DFT results

PBEsol gives the band of the O-H stretch of weakly hydrogen-bonded OH bonded to Ga and Si (one mode per cell) at the reacting site after the step O-SiMe3* + GaMe3 → O-GaMe2* + SiMe4 (earlier: SiMe3(NMe2) binds at O-H and loses NMe2 as HNMe2) on Q³ α-cristobalite SiO$_{2}$(101) surface (4.9 SiOH nm⁻²) (1.6 nm² cell) (remark: not checked against measurements; the product may have lower forms; rough, from few k-points) a per-cell infrared absorption intensity summed over x and y in the surface plane of 1700 km/mol. rev-vdW-DF2 predicts that the band of the rock of NH2 bonded to Hf and Si (mixed with the Si-N stretch of NH2 bonded to Hf and Si; one mode per cell) at the reacting site before the step N-HfCl(NH2)2* + NH3 → N-Hf(NH2)3* + HCl (earlier: HfCl4 binds at N-H and loses Cl as HCl, then NH3 replaces the grafted group's Cl with NH2, releasing HCl (twice)) on β-Si$_{3}$N$_{4}$(0001) with 6.0 NH$_{2}$/nm² and 6.0 NH/nm² (1.5 nm² cell) (remark: not checked against measurements; less sure, as it couples to atoms that were held) has an out-of-plane IR intensity per cell of 0.0 km/mol. r²SCAN+rVV10 gives the band of the twist of CH2 bonded to C and N (mixed with the wag of CH2 bonded to C and N; 3 modes per cell) at the reacting site after the step N-H* + Hf(NEtMe)4 → N-Hf(NEtMe)3* + HNEtMe on NH$_{2}$/H-terminated Si(100)-(2×1) (one of each per dimer, all NH$_{2}$ on the same side of the dimer row) (1.2 nm² cell) (remark: not checked against measurements; the product may have lower forms) an out-of-plane IR intensity per cell of 3.8 km/mol. r²SCAN+rVV10 gives the band of the O-H stretch of hydrogen-bonded OH bonded to Si (one mode per cell) at the reacting site after the step O-SiH3* + H2O → O-SiH2(OH)* + H2 (earlier: SiH3(NiPr2) binds at O-H and loses NiPr2 as HNiPr2) on a-InGaZnO$_{4}$ (6.9 OH/nm²) (1.2 nm² cell) (remark: not checked against measurements; one small patch, and a learned potential made the glass; the product may have lower forms) an out-of-plane IR intensity per cell of 17 km/mol. rev-vdW-DF2 predicts that the band of the scissor of CH2 bonded to C and Zn (one mode per cell) at the reacting site after the step O-SiMe3* + ZnEt2 → O-ZnEt* + SiMe3Et (earlier: SiMe3(NMe2) binds at O-H and loses NMe2 as HNMe2) on α-Al$_{2}$O$_{3}$(0001) (hydroxylated, bridging OH: 15.3 nm⁻²) (1.4 nm² cell) (remark: not checked against measurements; the product may have lower forms) has an out-of-plane IR intensity per cell of 2.1 km/mol.